rev-vdW-DF2 gives the reaction Rh(C2H4)2(acac)* + O* → Rh(CH3C(O)CHC(CH2)O)(C2H4)2* + OH* on Rh(211) precovered with 7.9 O per nm² (1.78 nm² cell, acac: acetylacetonate) (remark: the barrier may be too high, as the path starts above the reactants' lowest state) a d(C–H) at the transition state for the bond being cleaved of 1.36 angstrom, a H–O distance in the transition state, forming bond of 1.30 angstrom, an absolute value of the transition-state imaginary frequency, frozen slab of 1463 cm⁻¹, a Bader charge on the adsorbate in the transition state (net) of -0.59 e and a ΔZPE‡ (forward) of -0.22 eV.
rev-vdW-DF2 predicts that the bond scission of adsorbed CHCCHC that gives CCHCC* and H* on iridium (100) has a d(C–H) at the transition state for the bond being cleaved of 1.51 angstrom, an absolute value of the transition-state imaginary frequency, frozen slab of 881 cm⁻¹, a Bader charge on the adsorbate in the transition state (net) of -0.69 e and a ΔZPE‡ (forward) of -0.14 eV.
rev-vdW-DF2 predicts that the reaction cyclo[CH2CH2CH2CHCHCH]* → chd* + H* on Mo/Si-terminated tetragonal MoSi2(110) (chd: 1,3-cyclohexadiene) has a d(C–H) at the transition state for the bond being cleaved of 1.65 angstrom, an absolute value of the transition-state imaginary frequency, frozen slab of 696 cm⁻¹, a Bader charge on the adsorbate in the transition state (net) of -1.56 e and a ΔZPE‡ (forward) of -0.10 eV.
rev-vdW-DF2 predicts that the reaction Ru(PhEt)(chd)* → Ru(cyclo[CH2CHCHCHCHCH])(PhEt)* + H* on Ru(10-15) precovered with 5.9 CO per nm² (1.69 nm² cell, PhEt: ethylbenzene, chd: 1,3-cyclohexadiene) has a d(C–H) at the transition state for the bond being cleaved of 1.61 angstrom, an absolute value of the transition-state imaginary frequency, frozen slab of 851 cm⁻¹, a Bader charge on the adsorbate in the transition state (net) of -0.24 e and a ΔZPE‡ (forward) of -0.11 eV.